Calculated properties

Task: estimate the a study of an altermagnet's splitting in HSE06 (with r2SCAN+U+rVV10's k-mesh correction) result for NiSb2O4 (P42/mbc) (remark: from a coarse k-mesh).
Answer: mean altermagnetic splitting in HSE06 0.029 eV

Task: estimate the a test of r2SCAN+U's magnetic order (no splitting calculated) result for CuCrO$_5$P (C2/c).
Answer: mean altermagnetic splitting in HSE06 0.000 eV

Q: What does a study of an altermagnet's splitting in HSE06 (with r2SCAN's k-mesh correction) give for MgNi2O4 (Imma) (remark: from a coarse k-mesh)?
A: The mean altermagnetic splitting in HSE06 is 0.061 eV.

Q: What does a test of r2SCAN's magnetic order (no splitting calculated) give for Cu$_3$O$_4$ (Pnnm)?
A: The mean altermagnetic splitting in HSE06 is 0.000 eV.

Task: estimate the a test of r2SCAN's magnetic order (no splitting calculated) result for triclinic copper tungstate.
Answer: mean altermagnetic splitting in HSE06 0.000 eV

Q: What does a test of r2SCAN+U's magnetic order (no splitting calculated) give for Fe$_3$Mn$_2$F$_{15}$ (C2/c)?
A: The mean altermagnetic splitting in HSE06 is 0.000 eV.

Task: estimate the a study of an altermagnet's splitting in HSE06 (with r2SCAN's k-mesh correction) result for FeOF (Pmn21).
Answer: mean altermagnetic splitting in HSE06 0.079 eV

Task: estimate the a study of an altermagnet's splitting in HSE06 (with r2SCAN+U+rVV10's k-mesh correction) result for MnLi$_2$Br$_4$ (I4$_1$/amd) (remark: from a coarse k-mesh).
Answer: mean altermagnetic splitting in HSE06 0.032 eV

Q: What does a study of an altermagnet's splitting in HSE06 (with r2SCAN+U's k-mesh correction) give for Fe$_2$CoO$_2$F$_4$ (P2$_1$/c)?
A: The mean altermagnetic splitting in HSE06 is 0.036 eV.

Q: What does a study of an altermagnet's splitting in HSE06 (with r2SCAN+U's k-mesh correction) give for GaNi$_2$OF$_5$ (I4$_1$md) (remark: from a coarse k-mesh)?
A: The mean altermagnetic splitting in HSE06 is 0.132 eV.

Q: What does a test of r2SCAN+U's magnetic order (no splitting calculated) give for CsCoF4 (P4/mmm)?
A: The mean altermagnetic splitting in HSE06 is 0.000 eV.

Task: estimate the a study of an altermagnet's splitting in HSE06 (with r2SCAN+U's k-mesh correction) result for FePbO$_2$ (Imma) (remark: from a coarse k-mesh).
Answer: mean altermagnetic splitting in HSE06 0.080 eV